DFT results

Q: What does r²SCAN give for the (011) surface of Ni2CrS4 (Imma, orthorhombic)?
A: The work function is 5.20 eV.

Task: estimate the r²SCAN result for the (101) surface of iron monoaluminide (P4/mmm, tetragonal).
Answer: work function 4.67 eV